Simulation summary

Crystal  Space group  Theory  Remark  Result
orthorhombic K2S  Pnma, No. 62  the study of doping limits (r²SCAN+rVV10, against HSE06's band edges)  -  p-type doping limit relative to the valence band maximum 0.19 eV; n-type doping limit below the conduction band minimum -0.07 eV
trigonal Mg3Al4As6S8Br2  P-3m1, No. 164  r²SCAN+rVV10  -  total magnetic moment per atom 0.00 μB per atom
hexagonal CsMo3Se3(11-20) surface  P63/m, No. 176  r²SCAN+rVV10  -  work function φ 3.64 eV
hexagonal Ta2InC  P63/mmc, No. 194  r2SCAN  -  rigidity modulus 97 GPa; E 247 GPa
orthorhombic RuIrSn8  C222, No. 21  r2SCAN  -  ΔH_f -0.08 eV atom⁻¹
monoclinic Ga2Al4O9  C2/m, No. 12  DD-RSH-CAM with spin-orbit coupling  -  calculated difference between the lowest direct and fundamental band gaps (E_dir − E_g) in DD-RSH-CAM 0.11 eV
orthorhombic MnTi2O6  Pnnm, No. 58  r²SCAN+U  -  total magnetic moment per atom 0.00 μB per atom
monoclinic ZrO(OH)2  P21/c, No. 14  r2SCAN  -  ion-clamped dielectric constant (r²SCAN) 3.84
MgZn4Al10O20  R3m  r2SCAN  -  volume 9.5 A^3/atom
trigonal AgI(0001) surface  P-3m1, No. 164  r²SCAN+rVV10  -  ionization potential (IP) 5.94 eV
GeTe  P213  r2SCAN  -  total magnetic moment per atom 0.00 μB per atom
tetragonal ScCoSi(001) surface  P4/nmm, No. 129  RPBE  on (001), next to Sc and Si  DFT-RPBE N2 dissociation barrier relative to the adsorbed molecule 0.62 eV; E_TS for N2 dissociation in RPBE 0.31 eV